amorphous In-Ga-Zn oxide (In:Ga:Zn = 3:1:1), H atom (of a hydroxyl; nearest O at 0.972 and 2.32 Å; its O has In at 2.21 Å (which has 6 O), In at 2.23 Å (6 O), In at 2.29 Å (6 O)) at interstitial H (charge +1; as a hydroxyl; nearest metals In at 2.6 Å, In at 2.6 Å, In at 2.6 Å, Ga at 2.7 Å and In at 2.8 Å) by LAK on r2SCAN geometries (remark: such values missed their lab check, which had only other elements; a learned potential made the glass; includes a lasting rearrangement of the glass) -> quadrupole coupling C_Q of ²H 0.281 MHz, field-gradient asymmetry η 0.04
(111) surface of copper, initially bare, with 4.6 oxygen atoms added per square nanometer, recoil ejection of Cu from the surface, outward normal recoil of Cu (9 Cu-Cu, 1 Cu-O surface bonds, depth 1.10 Å below the top atom), cell area 0.66 nm², 0 K by DFT (r2SCAN) (remark: this method missed its lab check on differences between elements' cohesive energies) -> frozen-atom removal energy (to take neutral Cu far away with every atom frozen) 5.19 eV
Al0.75Sc0.25N (zinc blende, compensating vacancies: 2.08% of cation sites, 2.08% of N sites), cell and ions relaxed to zero stress, single Al35Sc12N47 SQS cell by DFT (LDA) -> lattice constant a 4.459 Å
hydroxylated α-cristobalite SiO2(101) (single silanols, 4.9 OH/nm²), C atom (in a molecule with no bond to the surface; bonded to O and 2 C; one of 4 alike) of intact adsorbed Ni(acac)2, areal coverage of 0.61 per square nanometer by HSE06 ΔSCF on r2SCAN+rVV10 geometries (remark: not checked against measurements; less sure, as electrons probably drifted into a level that the hole pulls down) -> core-level C 1s binding-energy shift (relative to C bonded to O and 2 C in gaseous Ni(acac)2) 0.62 eV
bare Al(111) surface, band of the antisymmetric deformation of CH3 bonded to N (4 modes per cell) at the reacting site after the step SiMe3(NMe2) → SiMe3* + NMe2*, 1.1 nm² per periodic cell by rev-vdW-DF2 (remark: such values missed their lab check in r2SCAN+rVV10; the product may have lower forms) -> harmonic wavenumber (intensity-weighted mean) 1435 cm-1
hydroxylated α-Al2O3(0001) (15.3 bridging OH/nm²), C atom (in CH3AlClO3; bonded to 3 H and O) of the adsorbed product of the step O-AlMeCl* + O3 → O-AlCl(OOOMe)* (earlier: AlMe2Cl monomer binds at O-H and loses Me as CH4), areal coverage of 0.73 per square nanometer by r2SCAN ΔSCF on r2SCAN+rVV10 geometries (remark: its lab check passed, but had no case like this; the product may have lower forms) -> core-level C 1s binding energy (from the vacuum level of the adsorbate-free surface, calibrated to one measured line) 290.51 eV
polar orthorhombic (Pca21) HfO2 with Ce on 6.25% of the cation sites, (001) film at +3% biaxial strain, one quasi-random Hf30Ce2O64 cell, lowest unconstrained path found for polarization reversal in 32 formula units by r2SCAN+rVV10 (remark: not checked against measurements; the path passes a structure below both polar states; its saddle is one of uniform reversal) -> switching barrier 6.5 meV per formula unit
gallium antimonide [No. 216], under uniaxial tension along [221], all other stress components relaxed by HSE06 on r2SCAN geometries (remark: the same calculation in r2SCAN missed its lab check; a rough estimate, from a coarse k-mesh) -> ideal tensile strength (estimated at r2SCAN's peak strain) 9.91 GPa
Ti substituting for Ni at the Σ7 (321)[-111] symmetric tilt grain boundary in CsCl-type NiAl, one solute atom per 0.92 nm² by DFT (r2SCAN) (remark: not checked against measurements) -> Rice-Wang change in the work of separation per solute atom (negative if embrittling) (solute left where the cleavage finds it) 0.35 eV, change in the work of separation per area (solute left where the cleavage finds it) 0.06 J/m², free-surface segregation energy from a substitutional site in bulk NiAl (negative if bound) (solute left where the cleavage finds it) -0.83 eV
amorphous In-Ga oxide (In:Ga = 1:2), O atom (bonded to 3 In and 1 Ga; 3.68 Å from the defect) at interstitial H (charge +1; as a hydroxyl; nearest metals Ga at 2.4 Å, In at 2.6 Å, In at 2.7 Å, In at 3.0 Å and Ga at 3.1 Å) by HSE06 on r2SCAN geometries (remark: such values missed their lab check; a learned potential made the glass) -> quadrupole coupling C_Q of ¹⁷O 2.32 MHz
non-crystalline In-Zn oxide of metal composition In:Zn = 5:1, O atom (bonded to 4 In; 2.95 Å from the defect) at an O vacancy holding one H (charge +1; as H on metal; the missing O was bonded to 3 In and 1 Zn; nearest metals In at 2.1 Å, In at 2.2 Å, In at 2.6 Å, Zn at 3.3 Å and In at 3.4 Å) by DFT (r2SCAN) (remark: such values missed their lab check; a learned potential made the glass; the sign means little, as η is near 1) -> quadrupole coupling C_Q of ¹⁷O 1.26 MHz, field-gradient asymmetry η 0.92
bare rutile SnO2(110), ordered monolayer of the phosphonic acid C11H25O4P (R-PO(OH)2 → RPO3H* + H*, R = 11-hydroxyundecyl, H* on a surface anion), surface density 2.33 molecules per nm², 1 in each cell by optB88-vdW on rev-vdW-DF2 geometries (remark: this kind of calculation missed its lab check; sensitive to the slab's thickness; such changes were mostly too negative; protons moved, so the layer isn't quite the equation's product) -> change in work function on coating (the step in the vacuum level, with no band bending) -1.24 eV
V_O defect in the interface region of a-Hf0.5Zr0.5O2 on a-SiO2, distance from interface 1 into the amorphous Hf0.5Zr0.5O2: 1.2 Å by hybrid DFT (HSE06) (remark: one site in one model; a metastable level; a nearby site is lower; a lower state of another sort isn't counted; a lower structure may be missing; this method missed its lab check) -> transition level above valence band of amorphous Hf0.5Zr0.5O2 (+2/+1) 4.11 eV
an adlayer of NO on Al-terminated Ni2Al3(10-11), 1.21 nm² cell by r2SCAN+rVV10//rev-vdW-DF2 (remark: not checked against measurements; may be too high, as it was run without spin) -> mean adsorption energy per adsorbate (negative if bound) (0.8 per nm²) -4.41 eV, mean adsorption energy per adsorbate (negative if bound) (4.1 per nm²) -4.33 eV, mean adsorption energy per adsorbate (negative if bound) (9.1 per nm²) -3.84 eV
interstitial B diffusion along the Σ3 (112)[1-10] symmetric tilt boundary of CsCl-type RhAl by RPBE (remark: not checked against measurements) -> segregation energy from the same defect in bulk RhAl (negative if bound) -1.99 eV
cadmium telluride [No. 216], interstitial Cu at the core of the 30° Shockley partial dislocation with Cd core atoms, Burgers vector 1/6⟨112⟩, line along ⟨110⟩, glide plane (111), core structure: glide set, unreconstructed, one defect per 18.5 Å of line by dielectric-dependent r2SCAN hybrid on r2SCAN geometries (remark: the same calculation in r2SCAN missed its lab check in Si; includes the potential of a charged line, which depends on the cell) -> binding energy to the dislocation (positive if they attract, charge +1) 0.08 eV
dinickel silicide [No. 62], Ir diffusing interstitially, lattice parameters b < a < c by DFT (r2SCAN) -> Bader charge of Ir (in the lowest state) -1.54 e, magnetic moment of Ir (in the lowest state) 0 μB, relaxation volume (in the lowest state) 22.4 Å³, shortest Ir-Si distance (in the lowest state) 2.36 Å, shortest Ir-Ni distance (in the lowest state) 2.65 Å
Co(CO)4* on CoSi2(111) (Si-terminated) with 5.4 Co per nm² pre-adsorbed, slab cell with a surface area of 1.12 nm² by rev-vdW-DF2 (remark: this method missed its lab check on clean surfaces; an adsorbed state may be short-lived; it may split as it lands) -> adsorption energy (negative if bound) -3.34 eV, change in adsorption energy from the clean surface (positive if weaker) -1.45 eV
gallium(III) nitride, Li–Sc defect pair (Li_Ga–Sc_Ga), charge -2, Cs symmetry, local vibrational mode: the 7th highest of 9, in a phonon gap by DFT (r2SCAN) (remark: its lab check passed, but had no case like this) -> isotope shift of the harmonic wavenumber (⁶Li in place of ⁷Li at the defect's Li) 6.9 cm-1
As2Se3 with an amorphous structure, reaction Se-Se + HF → Se-F + H-Se of one molecule with one Se-Se bond, at one 2.35 Å bond picked for a low transition state, for a low product and as typical, with the attacked Se bonded to 1 Se and 1 As, and the leaving Se to 1 Se and 1 As at an angle of 101° to the bond by r2SCAN on r2SCAN+rVV10 geometries (remark: barely checked against measurements; a learned potential made the glass; other bonds change too; probably about 0.2 eV too low, to judge by coupled cluster on molecules; the highest of 2 saddles; the attacked bond doesn't fully break) -> transition-state energy (relative to the free gas and the empty glass) 1.79 eV, activation barrier (from the molecule's lowest state beside the bond) 1.95 eV
freestanding Hf0.5Zr0.5O2 membrane with (001) faces and 6 cation layers, derived from the tetragonal P42/nmc polymorph, indexing cell: 3.6 × 3.6 × 5.2 Å, cation order: alternating Hf/Zr planes, H2O coverage: 4 per 26 Å² cell on each face by LDA on r2SCAN+rVV10 geometries (remark: not checked against measurements; it may have no barrier to the lower form; only metastable) -> energy relative to the bulk monoclinic (P21/c) phase and free H2O at 0 K -385.5 meV per cation
O_i defect in amorphous In-Ga-Zn oxide, cation ratio In:Ga:Zn = 1:1:2, where the defect of charge 0 is a peroxide species, first O coordinated to Ga at 1.89 and 1.97 Å, second to Zn at 2.10 Å and In at 2.14 Å by HISS (remark: a learned potential made the glass; not checked against measurements, and a related check on crystals missed; a single hole may be bound too weakly; one site in one model; includes a lasting rearrangement of the glass; a lower form of another sort isn't counted) -> transition level below conduction band (-1/-2) 1.99 eV, transition level above valence band (-1/-2) 1.48 eV
4H-silicon carbide [No. 186], Al replacing C, 4H, q = -1, C site (4 × Si at 1.89 Å) by DFT (r2SCAN) (remark: metastable, as the same atoms form a lower defect) -> Bader charge of Si (mean over 4 atoms 2.2 Å from the defect's centre) 1.43 e, Bader charge of Si (one atom 3.1 Å from the defect's centre) 2.70 e, Bader charge of C (mean over 10 atoms 3.2 Å from the defect's centre) -2.74 e, Bader charge of Si (mean over 2 atoms 4.8 Å from the defect's centre) 2.75 e
gaseous IrO2I2, name: diiododioxoiridium by G0W0@ωB97X-D3(BJ)//ωB97X-D3(BJ) (remark: not checked against measurements) -> binding energy of occupied level 1 (counted from the highest, with levels of like energy grouped) 9.2 eV, binding energy of occupied level 2 (counted from the highest, with levels of like energy grouped) 9.6 eV, binding energy of occupied level 3 (counted from the highest, with levels of like energy grouped) 9.9 eV, binding energy of occupied level 4 (counted from the highest, with levels of like energy grouped) 10.2 eV, binding energy of occupied level 5 (counted from the highest, with levels of like energy grouped) 10.5 eV, binding energy of occupied level 6 (counted from the highest, with levels of like energy grouped) 10.8 eV